Within DFT-HSE06, N on O's site next to Si on Hf's site in HfO2 (space group Pca21) (charge 0, spin 1/2, on the O site with 3 Hf at a mean 2.10 Å, about C1 symmetry, nucleus: Hf with 6 O at 2.10 to 2.22 Å and 1 N at 2.24 Å, 2.24 Å from the atom with the most spin) (remark: this charge is never the stable one; the electron may be partly the host's own; the isotropic part lacks core polarization) is found to have an isotropic hyperfine coupling constant of ¹⁷⁷Hf of -21.4 MHz and a ¹⁷⁷Hf dipolar HFC A_dip (A∥ = A_iso + 2A_dip) of -0.67 MHz.

The (Al(Zr) + Ti(Hf)) complex in ordered Hf0.5Zr0.5O2 (space group No. 7) (polar orthorhombic phase, Hf and Zr in alternate (001) planes, charge 0, spin 1/2, about C1 symmetry, nucleus: Hf with 7 O at 2.00 to 2.31 Å, 2.31 Å from the atom with the most spin) was studied in r2SCAN on HSE06 geometries (remark: a lower, rearranged state exists; the isotropic part lacks core polarization), where its isotropic hyperfine coupling constant of ¹⁷⁷Hf equals -12.4 MHz and its ¹⁷⁷Hf dipolar HFC A_dip (A∥ = A_iso + 2A_dip) equals -0.17 MHz.